Task: estimate the r²SCAN ΔSCF result for an In atom (with a share of the trapped electrons; neighbours O at 2.14, 2.14, 2.14 and 2.61 Å; nearest metal In at 2.86 Å; 1.62 Å from the defect) at an O vacancy with one H 2.6 Å away (charge -1; as H on metal; the missing O was bonded to 2 In and 2 Zn; the metals nearest to the vacant site are In at 1.6 Å, In at 2.0 Å, Zn at 2.2 Å, Zn at 2.3 Å and Ga at 3.4 Å) in low-density a-InGaZnO₄ model with ρ = 5.24 g·cm⁻³ (remark: not checked against measurements; a learned potential made the glass; metals trap two of the electrons, and in HSE06 such forms are almost never as stable as charge +1; without the cell's charged background, about 0.2 eV higher per unit of positive charge).
Answer: In 3d XPS binding energy shift vs. the mean over In atoms in the defect-free film -0.79 eV

Task: estimate the LAK ΔSCF on r²SCAN geometries result for the metal atom (of those within 4 Å) whose 1s level changes most at an O vacancy (charge +2) in amorphous ternary oxide containing indium and gallium in a mole ratio of 1 to 2 (remark: not checked against measurements; a learned potential made the glass; without the cell's charged background, about 0.2 eV higher per unit of positive charge; some sites include a lasting rearrangement of the glass).
Answer: In 3d binding energy minus its mean value in the defect-free film (minimum over 16 In sites) -0.20 eV and In 3d BE shift vs. the defect-free film's In mean (highest of 16 sites occupied by In) 0.65 eV

Task: estimate the HSE06 ΔSCF on r²SCAN geometries result for the nearest metal to an H on metal at interstitial H (charge -1) in amorphous In-Ga-Zn-O (In:Ga:Zn = 2:1:1) (remark: not checked against measurements; a learned potential made the glass; without the cell's charged background, about 0.2 eV higher per unit of positive charge; some sites aren't minima in HSE06; some sites include a lasting rearrangement of the glass; most sites probably have a lower form).
Answer: average In 3d chemical shift at 14 indium sites from the mean indium binding energy in the defect-free film -0.21 eV, In 3d binding energy minus its mean value in the defect-free film (minimum over 14 In sites) -0.57 eV, In 3d BE shift vs. the defect-free film's In mean (highest of 14 sites occupied by In) 0.28 eV, chemical shift of the In 3d binding energy with respect to its average in the defect-free film, averaged over the 3 In atoms bound to 4 O and 1 H -0.33 eV and chemical shift of the In 3d binding energy with respect to its average in the defect-free film, averaged over the 10 In atoms bound to 5 O and 1 H -0.21 eV

Task: estimate the HSE06 ΔSCF on r²SCAN geometries result for an In atom (neighbours O at 2.09, 2.16, 2.18, 2.21 and 2.29 Å; H at 1.92 Å; nearest metal In at 3.15 Å; 1.92 Å from the defect) at an O vacancy holding two H (charge +2; as one H on metal and a hydroxyl; the missing O was bonded to 3 In and 1 Ga; nearest metals In at 2.1 Å, Ga at 2.2 Å, In at 2.2 Å, In at 2.5 Å and In at 3.4 Å) in amorphous In-Ga oxide (In:Ga = 3:1) (remark: not checked against measurements; a learned potential made the glass; without the cell's charged background, about 0.2 eV higher per unit of positive charge).
Answer: In 3d XPS binding energy shift vs. the mean over In atoms in the defect-free film -0.01 eV

Task: estimate the r²SCAN ΔSCF result for a metal with a share of the trapped electrons at an O vacancy (charge 0) in amorphous In-Ga-Zn oxide (In:Ga:Zn = 2:3:1) (remark: not checked against measurements; a learned potential made the glass; some sites may ionize in a larger cell; some sites include a lasting rearrangement of the glass).
Answer: mean In 3d binding energy of the 5 sites bound to 5 O minus that of all In atoms in the defect-free film -0.40 eV

Task: estimate the LAK ΔSCF on r²SCAN geometries result for a random atom in amorphous In-Zn oxide (In:Zn = 1:1) (defect-free) (remark: not checked against measurements; a learned potential made the glass).
Answer: In 3d BE shift vs. the defect-free film's In mean (average of 14 sites) 0.08 eV, lowest In 3d core-level shift among 14 sites, relative to the mean In 3d binding energy of the defect-free film -0.27 eV, In 3d core-level binding energy shift relative to the In average in the defect-free film (maximum over 14 sites) 0.64 eV, intersite spread in the chemical shift of the In 3d photoelectron binding energy (1σ, 14 sites) 0.31 eV, mean In 3d binding energy of the 7 sites bound to 5 O minus that of all In atoms in the defect-free film -0.06 eV and mean In 3d binding energy of the 7 sites bound to 6 O minus that of all In atoms in the defect-free film 0.21 eV

Q: What does LAK ΔSCF on r²SCAN geometries give for an In atom (neighbours O at 2.09, 2.10, 2.14, 2.17 and 2.49 Å; nearest metal Zn at 3.22 Å; 1.8 Å from the defect) at an O vacancy (charge +2; the missing O was bonded to 3 In; nearest metals In at 1.8 Å, In at 2.4 Å, In at 2.5 Å, In at 3.2 Å and In at 3.3 Å) in amorphous In-Ga-Zn oxide (In:Ga:Zn = 10:1:1) (remark: not checked against measurements; a learned potential made the glass; without the cell's charged background, about 0.2 eV higher per unit of positive charge)?
A: The In 3d XPS binding energy shift vs. the mean over In atoms in the defect-free film is 0.67 eV.

Task: estimate the r²SCAN ΔSCF result for an In antisite on the P site (In_{P}) in cubic InP (F4̄3m) (charge +4, atom: In with 3 P at 2.87 to 2.88 Å and 6 In at 3.07 to 3.57 Å, part of the defect) (remark: such values missed their lab check, which had only other elements; one k-point can split like atoms by about 0.3 eV).
Answer: In 3d core-level shift relative to the perfect crystal 1.64 eV, In 3d initial-state CLS vs. defect-free bulk 1.79 eV and final-state contribution to the In 3d core-level shift relative to the perfect crystal -0.15 eV

Task: estimate the PBEsol ΔSCF on HSE06 geometries result for an In atom (bonded to 3 O at 2.08 to 2.15 Å and 1 N at 2.17 Å; bonded to the added N; 6.0 Å into the amorphous InGa3Zn2O8 from the other interface) at N on O's site with added H (charge 0; 4.9 Å into the amorphous InGa3Zn2O8 from the interface) in a stack of a-HfO₂-coated a-InGa₃Zn₂O₈ (remark: atoms' shifts narrowly missed their lab check; one small model of the interface; includes a wider rearrangement of the stack).
Answer: In 3d core-level shift with respect to the mean binding energy in the interior of a-InGa₃Zn₂O₈ without the defect 0.04 eV, initial-state part of ΔE_B(In 3d) w.r.t. the mean E_B of interior sites in amorphous InGa₃Zn₂O₈ with the defect absent 0.17 eV and final-state contribution to the In 3d core-level shift relative to the mean line inside defect-free amorphous InGa₃Zn₂O₈ -0.13 eV

Task: estimate the r²SCAN ΔSCF result for an In atom (with a share of the trapped electrons; neighbours O at 2.11, 2.12, 2.18 and 2.28 Å; nearest metal Zn at 3.07 Å; 2.79 Å from the defect) at interstitial H (charge -1; as a hydroxyl; nearest metals Zn at 2.4 Å, Zn at 2.7 Å, Zn at 2.7 Å, In at 2.8 Å and In at 2.9 Å) in amorphous ternary oxide containing indium and zinc in a mole ratio of 2 to 1 (remark: not checked against measurements; a learned potential made the glass; it may ionize in a larger cell; metals trap two of the electrons, and in HSE06 such forms are almost never as stable as charge +1; includes a lasting rearrangement of the glass; without the cell's charged background, about 0.2 eV higher per unit of positive charge).
Answer: In 3d XPS binding energy shift vs. the mean over In atoms in the defect-free film -0.28 eV

Q: What does HSE06 ΔSCF on r²SCAN geometries give for an In atom (with a share of the trapped electrons; neighbours O at 2.07, 2.17, 2.21 and 2.23 Å; nearest metal Zn at 3.04 Å; 1.83 Å from the defect) at an O vacancy with one H 3.8 Å away (charge -1; as H on metal; the missing O was bonded to 1 Ga and 2 Zn; the metals nearest to the vacant site are In at 1.6 Å, In at 1.8 Å, Zn at 1.9 Å, Zn at 3.5 Å and In at 3.6 Å) in amorphous In-Ga-Zn-O (In:Ga:Zn = 5:1:3) (remark: not checked against measurements; a learned potential made the glass; it may ionize in a larger cell; metals trap two of the electrons, and in HSE06 such forms are almost never as stable as charge +1; without the cell's charged background, about 0.2 eV higher per unit of positive charge)?
A: The In 3d XPS binding energy shift vs. the mean over In atoms in the defect-free film is -0.59 eV.

Task: estimate the HSE06 ΔSCF on r²SCAN geometries result for an In atom (neighbours O at 2.06, 2.10, 2.12, 2.15 and 2.33 Å; nearest metal Ga at 2.94 Å) in amorphous In-Ga oxide (In:Ga = 1:5) (defect-free, quenched sample 7) (remark: not checked against measurements; a learned potential made the glass).
Answer: In 3d XPS binding energy shift vs. the mean over In atoms in the defect-free film 0.13 eV

Q: What does LAK ΔSCF on r²SCAN geometries give for an In atom (neighbours O at 2.02, 2.06, 2.11, 2.25 and 2.27 Å; nearest metal Zn at 3.14 Å; 2.31 Å from the defect) at an O vacancy (charge +2; the missing O was bonded to 2 In and 2 Zn; nearest metals Zn at 1.7 Å, In at 2.2 Å, In at 2.3 Å, Zn at 2.9 Å and Zn at 3.2 Å) in amorphous ternary oxide containing indium and zinc in a mole ratio of 1 to 2 (remark: not checked against measurements; a learned potential made the glass; without the cell's charged background, about 0.2 eV higher per unit of positive charge)?
A: The In 3d XPS binding energy shift vs. the mean over In atoms in the defect-free film is -0.07 eV.

Q: What does r²SCAN ΔSCF give for an In atom (with a share of the trapped electrons; neighbours O at 2.05, 2.18 and 2.24 Å; nearest metal In at 2.69 Å; 2.12 Å from the defect) at an O vacancy holding one H (charge -1; as H on metal; the missing O was bonded to 4 In; nearest metals In at 1.8 Å, In at 2.1 Å, In at 2.5 Å, In at 2.5 Å and Ga at 3.4 Å) in amorphous In-Ga-Zn-O (In:Ga:Zn = 4:1:1) (remark: not checked against measurements; a learned potential made the glass; it may ionize in a larger cell; metals trap two of the electrons, and in HSE06 such forms are almost never as stable as charge +1; without the cell's charged background, about 0.2 eV higher per unit of positive charge)?
A: The In 3d XPS binding energy shift vs. the mean over In atoms in the defect-free film is -0.19 eV.

Q: What does r²SCAN ΔSCF give for an In atom (with a share of the trapped electrons; neighbours O at 2.16, 2.17, 2.18 and 2.26 Å; nearest metal In at 2.92 Å; 2.58 Å from the defect) at interstitial H (charge -1; as a hydroxyl; nearest metals In at 2.6 Å, In at 2.7 Å, In at 2.7 Å, In at 2.7 Å and In at 2.9 Å) in amorphous In2O3 (remark: not checked against measurements; a learned potential made the glass; it may ionize in a larger cell; metals trap two of the electrons, and in HSE06 such forms are almost never as stable as charge +1; without the cell's charged background, about 0.2 eV higher per unit of positive charge)?
A: The In 3d XPS binding energy shift vs. the mean over In atoms in the defect-free film is -0.32 eV.

Task: estimate the LAK ΔSCF on r²SCAN geometries result for an In atom (with a share of the trapped electrons; neighbours O at 2.13, 2.20, 2.20 and 2.52 Å; nearest metal In at 2.96 Å; 4.1 Å from the defect) at an O vacancy holding one H (charge -1; as H on metal; the missing O was bonded to 1 In, 1 Ga and 1 Zn; nearest metals Ga at 1.8 Å, Zn at 2.5 Å, In at 2.6 Å, Zn at 3.0 Å and In at 3.5 Å) in amorphous In-Ga-Zn-O (In:Ga:Zn = 4:2:3) (remark: not checked against measurements; a learned potential made the glass; it may ionize in a larger cell; metals trap two of the electrons, and in HSE06 such forms are almost never as stable as charge +1; without the cell's charged background, about 0.2 eV higher per unit of positive charge).
Answer: In 3d XPS binding energy shift vs. the mean over In atoms in the defect-free film -0.63 eV

Task: estimate the r²SCAN ΔSCF on HSE06 geometries result for an In atom (bonded to 5 O at 2.08 to 2.17 Å; 5.2 Å from the defect's centre; 1.2 Å into the amorphous InGaZnO4 from the interface) at an O vacancy with added H (charge +3; 2.4 Å into the amorphous InGaZnO4 from the interface) in a stack of amorphous SiO2 on amorphous InGaZnO4 (model 2) (remark: atoms' shifts narrowly missed their lab check; one small model of the interface; includes a wider rearrangement of the stack; an unsure alignment; atoms move off their sites; the passivant doesn't stay bonded at the defect).
Answer: In 3d core-level shift with respect to the mean binding energy in the interior of a-InGaZnO₄ without the defect 0.49 eV

Q: What does r²SCAN ΔSCF give for an In atom (with a share of the trapped electrons; neighbours O at 2.12, 2.13, 2.27 and 2.38 Å; nearest metal Ga at 2.76 Å; 1.62 Å from the defect) at an O vacancy (charge 0; the missing O was bonded to 2 In and 1 Ga; nearest metals In at 1.6 Å, Ga at 1.7 Å, In at 2.2 Å, In at 3.1 Å and Zn at 3.5 Å) in amorphous In-Ga-Zn-O (In:Ga:Zn = 3:1:1) (remark: not checked against measurements; a learned potential made the glass)?
A: The In 3d XPS binding energy shift vs. the mean over In atoms in the defect-free film is -0.17 eV.

Task: estimate the LAK ΔSCF on r²SCAN geometries result for an In atom (neighbours O at 2.09, 2.10, 2.20, 2.21 and 2.21 Å; nearest metal Zn at 2.97 Å) in amorphous In-Zn oxide (In:Zn = 1:5) (defect-free, quenched sample 4) (remark: not checked against measurements; a learned potential made the glass).
Answer: In 3d XPS binding energy shift vs. the mean over In atoms in the defect-free film -0.09 eV

Task: estimate the HSE06 ΔSCF on r²SCAN geometries result for an In atom (with a share of the trapped electrons; neighbours O at 2.04, 2.09 and 2.11 Å; nearest metal In at 2.88 Å; 1.65 Å from the defect) at an O vacancy (charge 0; the missing O was bonded to 3 In; nearest metals In at 1.6 Å, In at 1.7 Å, In at 2.0 Å and In at 3.8 Å) in amorphous ternary oxide containing indium and zinc in a mole ratio of 5 to 1 (remark: not checked against measurements; a learned potential made the glass).
Answer: In 3d XPS binding energy shift vs. the mean over In atoms in the defect-free film -0.06 eV

Q: What does HSE06 ΔSCF on r²SCAN geometries give for an In atom (neighbours O at 2.10, 2.12, 2.13, 2.15, 2.18 and 2.47 Å; nearest metal Ga at 3.04 Å) in amorphous In-Ga-Zn-O (In:Ga:Zn = 1:4:1) (sample 8, generated by quenching, no defect introduced) (remark: not checked against measurements; a learned potential made the glass)?
A: The In 3d XPS binding energy shift vs. the mean over In atoms in the defect-free film is -0.24 eV.

Q: What does LAK ΔSCF on r²SCAN geometries give for an In atom (with a share of the trapped electrons; neighbours O at 2.11, 2.15, 2.15, 2.26 and 2.47 Å; nearest metal Ga at 3.06 Å; 2.13 Å from the defect) at an O vacancy (charge 0; the missing O was bonded to 3 In and 1 Ga; nearest metals Ga at 1.6 Å, In at 2.1 Å, In at 2.3 Å, In at 2.6 Å and In at 3.2 Å) in amorphous ternary oxide containing indium and gallium in a mole ratio of 1 to 1 (remark: not checked against measurements; a learned potential made the glass)?
A: The In 3d XPS binding energy shift vs. the mean over In atoms in the defect-free film is -0.33 eV.

Q: What does HSE06 ΔSCF on r²SCAN geometries give for the In–F complex (In_{Ga}–Fᵢ) in α-GaN (charge -1, atom: In with 4 N at 2.12 to 2.13 Å and 1 F at 2.48 Å, part of the defect) (remark: such values missed their lab check, which had only other elements)?
A: The In 3d XPS chemical shift vs. In on the Ga site (q = 0) is -0.39 eV.

Task: estimate the r²SCAN ΔSCF result for the nearest metal to an H on metal at an O vacancy holding two H (charge 0) in amorphous In-Ga-Zn-O (In:Ga:Zn = 1:1:2) (remark: not checked against measurements; a learned potential made the glass; some sites include a lasting rearrangement of the glass).
Answer: average In 3d chemical shift at 7 indium sites from the mean indium binding energy in the defect-free film 0.23 eV, In 3d binding energy minus its mean value in the defect-free film (minimum over 7 In sites) 0.12 eV, In 3d BE shift vs. the defect-free film's In mean (highest of 7 sites occupied by In) 0.59 eV, 1σ width of the In 3d core-level shift (CLS) distribution for the 7 sites where that species is In 0.17 eV, average Zn 2p chemical shift at 7 zinc sites from the mean zinc binding energy in the defect-free film 0.09 eV and Zn 2p binding energy minus its mean value in the defect-free film (minimum over 7 Zn sites) -0.56 eV